crystal, space group, case, theory, computed band gap [eV]
Zr4AgAu3Zn8, "Imm2, #44", -, SG4, 0.0
Ti2SbTe2, "R-3m, #166", "isolated sheet, 2 layers thick", HSEsol, 0.0
W4Mn, I4/m, -, HSE06, 0.0
In2BiSe, "Fddd, #70", -, HISS, 0.0